crystal & symmetry & system & functional & remark & result \\
\hline
B$_{4}$P$_{3}$N & Imm2 & - & GFN1-xTB (tight binding) & - & mean atomic volume 14.1 A^3/atom \\
V3B2 & P4/mbm & Sn substituting for V (12-fold site), 1 in 18 & GGA-PBEsol & - & substitution energy E$_{sub}$ 2.46 eV \\
(10$\bar{1}$0)-oriented MgZrAl surface & P$\bar{6}$2m & film 13.6 angstroms in thickness & mTASK & - & work function Φ 3.53 eV \\
(001)-oriented Co$_{2}$Pt surface & I4$_{1}$/amd & film 5.5 angstroms in thickness & GGA-PBEsol & - & computed band-gap energy 0.00 eV \\
SnGe$_{5}$ & P6$_{3}$mc & V$_{\mathrm{Ge}}^{0}$ (site 4 of 5), germanium-rich, 48 atoms/cell & HSE06 & doubtful: it includes the strain energy of another functional's geometry & defect formation enthalpy ΔH$_{f}$ 1.64 eV \\
Cs$_{2}$NiBrCl$_{5}$ & I4mm & - & GGA-PBEsol & - & strong optical absorption onset E$_{onset}$ at 10 μm⁻¹ 1.167 eV; reflectance R at λ = 589 nm 5.681 %; n(589 nm) 1.426; n(193 nm) 2.052; extinction coefficient k at 193 nm 0.086 \\
Mo$_{2}$C & P$\bar{3}$1m & Nb$_{\mathrm{Mo}}$, site fraction 1/18 & HSE06 & - & average DOS within approximately ±0.4 eV of the Fermi level 0.477 states/eV per atom \\
Zr$_{3}$O & R$\bar{3}$c & Ga$_{\mathrm{Zr}}$, site fraction 1/24 & r²SCAN & - & lattice parameter a 5.644 Å; lattice constant c 15.54 Å; average distance from the impurity site to the 2 nearest atoms 2.681 Å; relative change in mean atomic volume -0.570 % \\
Y$_{4}$SbBi$_{3}$ & P2/c & - & HSE06 & - & average DOS within approximately ±0.4 eV of the Fermi level 0.101 states/eV per atom \\
CoNi$_{2}$AgAl$_{4}$ & P4/mmm & Al$_{\mathrm{Co}}^{0}$, 32-atom supercell, referenced to the pure elements & MACE-MPA-0 (machine-learned potential) & - & defect formation enthalpy ΔH$_{f}$ 2.42 eV \\
Li$_{3}$PSe$_{4}$ & Pmn2$_{1}$ & - & BLYP & - & mean atomic volume 25.1 A^3/atom \\
TaV$_{2}$ Laves phase & Fd$\bar{3}$m & Mn$_{\mathrm{Ta}}$, site fraction 1/8 & GGA-PBEsol & - & average DOS within approximately ±0.4 eV of the Fermi level 1.180 states/eV per atom; net spin magnetisation per cell 0.008 Bohr magnetons; maximum site-projected spin moment 1.447 Bohr magnetons \\
Co$_{6}$Ni$_{3}$Cu & Amm2 & V$_{\mathrm{Co}}^{0}$ (next to 7 Co, 1 Cu and 4 Ni), 30-atom supercell, referenced to the pure elements & HSE06 & doubtful: it includes the strain energy of another functional's geometry & defect formation enthalpy ΔH$_{f}$ 1.16 eV \\
Ti$_{3}$S & Cmcm & - & PET-MAD-S 1.6 (machine-learned potential) & - & ΔH$_{f}$ -0.95 eV atom⁻¹ \\
HgZnS$_{2}$ & R3m & Zn$_{\mathrm{Hg}}^{0}$, 28-atom supercell & HSE06 & - & computed widest gap in the density of states around E$_{F}$ 1.581 eV; computed ε(lowest unoccupied) − ε(highest occupied) 1.581 eV \\
(100)-oriented WMo$_{2}$Al$_{8}$ surface & C2/m & film 4.5 angstroms in thickness & BLYP & - & average DOS within approximately ±0.2 eV of the Fermi level 0.603 states/eV per atom \\